Calculated properties

ordered Ba0.5Ca0.5Pt (P-6m2) | r²SCAN | mean Bader charge (Ba): 1.18 e | mean Bader charge (Ca): 1.39 e | mean Bader charge (Pt): -1.29 e
Co9V2Ti (P4/mmm) | r²SCAN | mean Bader charge (Ti): 1.40 e | mean Bader charge (V): 1.08 e | mean Bader charge (Co): -0.40 e
Mn23Th6 (Fm-3m) | r²SCAN | mean Bader charge (Th): 0.96 e | mean Bader charge (Mn): -0.25 e
Al2IrBa (R-3m) | r²SCAN | mean Bader charge (Ba): 1.21 e | mean Bader charge (Ir): -4.22 e | mean Bader charge (Al): 1.50 e
PaLa3Rb4Te8 (R-3m) | r2SCAN+rVV10 | mean Bader charge (Rb): 0.78 e | mean Bader charge (La): 1.74 e | mean Bader charge (Pa): 1.85 e | mean Bader charge (Te): -1.27 e
ZnLa4C (C2/c) | r²SCAN | mean Bader charge (La): 0.88 e | mean Bader charge (Zn): -1.53 e | mean Bader charge (C): -1.98 e
PtSc4 (I4/m) | r²SCAN | mean Bader charge (Sc): 0.73 e | mean Bader charge (Pt): -2.93 e
MoAgFr2Cl6 (Fm-3m) | r2SCAN+U+rVV10 | mean Bader charge (Fr): 0.89 e | mean Bader charge (Ag): 0.68 e | mean Bader charge (Mo): 1.73 e | mean Bader charge (Cl): -0.70 e
MoBi2O6 (Pbca) | r²SCAN | mean Bader charge (Bi): 2.01 e | mean Bader charge (Mo): 2.90 e | mean Bader charge (O): -1.15 e
GaEuTeO6 (P312) | r²SCAN | mean Bader charge (Eu): 2.24 e | mean Bader charge (Ga): 2.02 e | mean Bader charge (Te): 3.45 e | mean Bader charge (O): -1.28 e
WFePd14 (P4/mmm) | r²SCAN | mean Bader charge (W): 1.22 e | mean Bader charge (Fe): 0.89 e | mean Bader charge (Pd): -0.15 e
Ba3CuPtO6 (C2/c) | r2SCAN+U | mean Bader charge (Ba): 1.55 e | mean Bader charge (Cu): 1.06 e | mean Bader charge (Pt): 1.47 e | mean Bader charge (O): -1.20 e
Mg(H2PO2)2·6H2O (P4_2/nmc) | r2SCAN+rVV10 | mean Bader charge (Mg): 1.79 e | mean Bader charge (H): 0.34 e | mean Bader charge (P): 3.43 e | mean Bader charge (O): -1.41 e
Nb3AsP6O24 (R3) | r²SCAN | mean Bader charge (Nb): 3.03 e | mean Bader charge (As): 2.04 e | mean Bader charge (P): 3.91 e | mean Bader charge (O): -1.44 e
GaNi2Er2 (Immm) | r²SCAN | mean Bader charge (Er): 1.42 e | mean Bader charge (Ni): -1.05 e | mean Bader charge (Ga): -0.73 e
TaNbIrPt (Pmmm) | r²SCAN | mean Bader charge (Ta): 1.25 e | mean Bader charge (Nb): 1.16 e | mean Bader charge (Ir): -1.16 e | mean Bader charge (Pt): -1.26 e
TlAs4O6I (P6/mmm) | r2SCAN+rVV10 | mean Bader charge (Tl): 0.86 e | mean Bader charge (As): 1.73 e | mean Bader charge (O): -1.20 e | mean Bader charge (I): -0.60 e
AuSc4C2As (P-6m2) | r²SCAN | mean Bader charge (Sc): 1.70 e | mean Bader charge (Au): -1.05 e | mean Bader charge (C): -2.18 e | mean Bader charge (As): -1.38 e
PdCaAs2 (Cmcm) | r²SCAN | mean Bader charge (Ca): 1.46 e | mean Bader charge (Pd): -0.44 e | mean Bader charge (As): -0.51 e
CaYAl3O7 (P21) | r²SCAN | mean Bader charge (Ca): 1.64 e | mean Bader charge (Y): 2.30 e | mean Bader charge (Al): 2.55 e | mean Bader charge (O): -1.66 e
TaNbB2 (Amm2) | r²SCAN | mean Bader charge (Ta): 1.14 e | mean Bader charge (Nb): 1.09 e | mean Bader charge (B): -1.11 e
CoTbC2 (Amm2) | r²SCAN | mean Bader charge (Tb): 1.78 e | mean Bader charge (Co): 0.14 e | mean Bader charge (C): -0.96 e
Sn3AuNi4La2 (P-4m2) | r²SCAN | mean Bader charge (La): 1.58 e | mean Bader charge (Ni): -0.46 e | mean Bader charge (Au): -0.81 e | mean Bader charge (Sn): -0.17 e
Rb2O2F6 (P1) | r²SCAN | mean Bader charge (Rb): 0.93 e | mean Bader charge (O): 0.27 e | mean Bader charge (F): -0.40 e